First-principles data

When neutral antisite Ir on the Zn sublattice (next to 4 Ir and 6 Zn) in Ir5SrZn7 (C2) (26-atom simulation cell, with respect to the elemental phases) is calculated with HSE06 hybrid DFT (remark: doubtful: it includes the strain energy of another functional's geometry), the defect formation enthalpy ΔHf is 1.7 eV. When neutral antisite Se on the Ge sublattice in GeSe2 (I-42d) (Ge-rich environment, 30 atoms per supercell) is calculated with SCAN (remark: doubtful: it includes the strain energy of another functional's geometry), the defect formation enthalpy ΔHf is 2.8 eV.